Simulation summary

When Rb2PdH6 [Fm-3m] (-0.8% uniaxial strain along [110]) is calculated with M05-2X, the calculated band gap is 6.65 eV.